DFT results

1. Ge2O3 (R-3), sheet, 1 layer: r2SCAN+rVV10 valence band maximum below the vacuum level 6.29 eV
2. RuB (P63/mmc), (10-10) surface, 7.4 Å film: r2SCAN+SOC near-Fermi-level density of states (DOS, window half-width ≈ 0.2 eV) 0.448 states/eV per atom
3. Ta3V2Mo3 (Immm): GGA-PBEsol near-Fermi-level density of states (DOS, window half-width ≈ 0.2 eV) 0.842 states/eV per atom, modulus of rigidity (Hill average) 87.24 GPa, isotropic Young's modulus in the Voigt–Reuss–Hill (VRH) scheme 232.4 GPa, polycrystalline Poisson's ratio ν (Hill average) 0.332, polycrystalline P-wave velocity 5.279 km s⁻¹, transverse elastic wave velocity in the polycrystal 2.648 km s⁻¹
4. Rh2NiInB (P2/m), Se substituting for B, 1 in 6: HSEsol near-Fermi-level density of states (DOS, window half-width ≈ 0.4 eV) 0.294 states/eV per atom
5. V2FeNi3Zn6 (I4mm): SevenNet-l3i5 (machine-learned potential) modulus of rigidity (Hill average) 41.83 GPa, isotropic Young's modulus in the Voigt–Reuss–Hill (VRH) scheme 114.5 GPa, highest Γ-point phonon frequency of the simulation cell 289.5 cm-1, E_mix (ref. VNi2Zn3 and VFe2Zn3, both P4/mmm) 26.76 meV/atom, polycrystalline Poisson's ratio ν (Hill average) 0.369, polycrystalline P-wave velocity 5.053 km s⁻¹
6. Sc5BiSb3Te (Cm, No. 8): r²SCAN theoretical density 5.949 g/cc, mean distance to the closest neighbouring atom 2.925 Å, lattice constant a 13.22 Å, lattice constant b 5.914 Å, c 9.351 Å, conventional unit cell angle β 135.0 °
7. NbRhCuIn (F-43m, No. 216), (110)-oriented surface, 6.7 Å film: BLYP WF 3.85 eV
8. KAcSeTe (R3m, No. 160), chlorine substitutional on selenium, 1 in 7: GGA-PBEsol (remark: doubtful) total spin moment per cell 0.169 μB, largest local spin magnetic moment μ_spin 0.011 μB
9. nevskite (BiSe), silver substitutional on bismuth (site 2 of 3), 1 in 18: mBEEF calculated HOMO-LUMO gap 0.000 eV
10. LuYO4 (Cm, No. 8), (010)-oriented surface, 3.6 Å film: HSE calculated VBM–CBM gap 4.02 eV
11. Fe5BrO8 (Pmm2, No. 25), far pair: r²SCAN (remark: doubtful: the run may have ended in a false, metastable or unconverged electronic or spin state) lattice constant a 5.772 Å, lattice constant b 6.132 Å, c 8.671 Å, minimum Br–Br separation 4.853 Å
12. ZnSeO3 (Pnma, No. 62), silver substitutional on zinc, 1 in 8: HSE calculated maximum bandgap in the neighbourhood of the Fermi energy 3.365 eV, calculated HOMO-LUMO gap 1.561 eV, total spin moment per cell 1 μB, largest local spin magnetic moment μ_spin 0.513 μB